Formula	Case	Functional	Remark	⁷¹Ga NMR quadrupolar coupling parameter C_Q [MHz]	η (EFG)
melt-quenched amorphous InGaZnO4 (quench rate 270 K/ps)	Ga atom (bonded to 4 O; 3.62 Å from the defect) at an O vacancy (charge +2; the missing O was bonded to 3 In; nearest metals In at 2.3 Å, In at 2.5 Å, In at 2.7 Å, In at 3.2 Å and Ga at 3.5 Å)	DFT (r2SCAN)	such values missed their lab check; a learned potential made the glass	13.2	0.73